According to HSE06 hybrid DFT, the V_As–Be_Ga complex in gallium(III) arsenide (charge -1, spin 1/2, about Cs symmetry, nucleus: As with 4 Ga at 2.44 to 2.52 Å, 5.95 Å from the atom with the most spin, mean of 2 alike) (remark: this charge is never the stable one; the isotropic part lacks core polarization; in a test radical the isotropic part was over 25% off the all-electron value) has an arsenic-75 hyperfine tensor eigenvalue with the smallest absolute value of 109 MHz, a ⁷⁵As principal hyperfine coupling constant of intermediate magnitude of 111 MHz and a ⁷⁵As hyperfine principal component A_zz (largest in magnitude) of 133 MHz.
At the LAK with a full core hole on r²SCAN geometries level, an O atom (neighbours Ga at 1.81 Å (which has 4 O), Ga at 1.86 Å (5 O), Zn at 2.00 Å (4 O)) in a-Ga-Zn-O (cation ratio Ga:Zn = 2:1) (defect-free, melt-quenched sample 1, broadened by 1 eV, energy scale aligned to the experimental peak of ZnO) (remark: not checked against measurements; a learned potential made the glass) shows an absolute height of the 1st of 3 peaks in the oxygen K-edge absorption spectrum of 1.09 Mb, a X-ray absorption cross-section σ at the 2nd of 3 O K-edge peaks of 0.54 Mb and an O K-edge XANES peak cross-section (peak 3 of 3) of 0.54 Mb.
According to optB88-vdW//rev-vdW-DF2, CF3C(O)CHC(CF)O adsorbed on θ-CuAl2(101) (Al/Cu-terminated) (remark: the same calculation in rev-vdW-DF2 missed its lab check) has a formation energy referenced to gas-phase H2O, CH4, HF and H2 of 6.74 eV.
At the PBE0-D3(BJ)//ωB97X-D3(BJ) level, gaseous Sc(SMe)3 (name: tris(methanethiolato)scandium) (remark: not checked against measurements) shows an ionization energy without geometry relaxation of 8.47 eV, an ionization energy (adiabatic, cation rearranged) of 7.88 eV, an EA (vertical) of 0.80 eV, an adiabatic electron affinity EA_ad of 1.14 eV and a vertical electron detachment energy of the anion of 1.27 eV.
According to RPBE//rev-vdW-DF2, atomic Cl adsorbed on Co/Si-terminated CoSi(100) precovered with 2.6 acac per nm² (1.56 nm² cell, acac: acetylacetonate) (remark: the same calculation in rev-vdW-DF2 missed its lab check on clean surfaces) has an adsorption energy E_ads (negative = bound) of -2.66 eV.
According to r²SCAN with HSE06 band edges + a hydrogenic model with r²SCAN's band mass, the Se_N defect in zinc blende boron nitride (at the chemical-potential limit giving the lowest formation energy, Δμ(Se) = -0.11 eV, Δμ(N) = -2.26 eV (elemental references)) (remark: not converged with the cell's size; not checked against measurements) has a ΔE_f(q = 0) with the Fermi energy at the VBM of 9.96 eV.
According to HSE06 on r²SCAN geometries, an O atom (bonded to 4 In; 3.99 Å from the defect) at an O vacancy holding one H (charge -1; as H on metal; the missing O was bonded to 2 In and 1 Ga; nearest metals Ga at 1.9 Å, In at 2.1 Å, In at 2.3 Å, In at 3.2 Å and Ga at 3.3 Å) in a-In-Ga-O (cation ratio In:Ga = 2:1) (remark: such values missed their lab check; a learned potential made the glass; metals trap two of the electrons, and in HSE06 such forms are almost never as stable as charge +1) has a C_Q (e²qQ/h) of ¹⁷O of 2.99 MHz.
According to r2SCAN meta-GGA, interstitial H in non-crystalline In-Si oxide of metal ratio In:Si = 14:1 (152-atom supercell, sample 6, E_F at the CBM, referenced to ½H2) (remark: a learned potential made the glass; the activation energy is too high, to judge by measurements on In-Ga-Zn oxides) has a formation energy of the most stable site plus percolation barrier for migration, charge +1 of -0.39 eV.
At the r2SCAN meta-GGA level, an O atom (bonded to 1 In and 3 Zn; 3.46 Å from the defect) at an O vacancy with one H 3.7 Å away (charge -1; as H on metal; the missing O was bonded to 2 In and 2 Zn; the metals nearest to the vacant site are Zn at 1.8 Å, In at 2.0 Å, Zn at 2.3 Å, In at 2.7 Å and In at 3.4 Å) in a-InGaZnO (In:Ga:Zn = 5:1:6) (remark: such values missed their lab check; a learned potential made the glass; it may ionize in a larger cell; metals trap two of the electrons, and in HSE06 such forms are almost never as stable as charge +1) shows a C_Q (e²qQ/h) of ¹⁷O of 3.07 MHz and a quadrupolar asymmetry parameter η_Q of 0.48.
At the RPBE level, Zn at the coincidence-site interface formed by Cu(111) and wurtzite-type AlN(0001) with Al termination (Γ = 1/0.72 atoms/nm², 13:9 interface supercell, twisted by 13.9°, AlN lattice strained -2.2% and -2.2%) (remark: the same calculation in r2SCAN missed its lab check; an idealized interface, with no sites tried inside the AlN; the conductor would break within itself first) shows a solute-induced change in the work of separation per solute atom in the Rice-Wang model, solute on the Cu side after fracture (negative = embrittling) of -0.17 eV.
At the HSE06 hybrid DFT level, vanadium on the Si site paired with As on the Si site in 4H-silicon carbide in P63mc (at the h site of Si and the k site of Si, spin moment 1 μB in charge state +1 and 2 μB in charge state 0) (remark: such values missed their lab check) shows a PL band width W(0 K) for electron capture by the +1 state of 0.42 eV and a photoluminescence linewidth at 0 K for recombination of a valence-band hole with the defect in charge state 0 of 0.42 eV.
At the LAK on r²SCAN geometries level, an In atom (neighbours O at 2.15, 2.15, 2.16, 2.19, 2.25 and 2.27 Å; nearest metal Ga at 3.24 Å; 3.62 Å from the defect) at an O vacancy with one H 3.4 Å away (charge 0; as H on metal; the missing O was bonded to 3 In and 1 Ga; the metals nearest to the vacant site are In at 1.6 Å, Ga at 2.2 Å, In at 2.3 Å, In at 3.3 Å and Ga at 3.6 Å) in a-In-Ga-O (cation ratio In:Ga = 1:1) (remark: a learned potential made the glass; this form is never the stable one in HSE06) shows a s-channel spin population in the atom's projector augmented-wave sphere of 0.001 electrons, an on-site p spin magnetisation within the PAW radius of 0.001 electrons and a d component of the site-projected spin magnetisation (PAW sphere) of 0.001 electrons.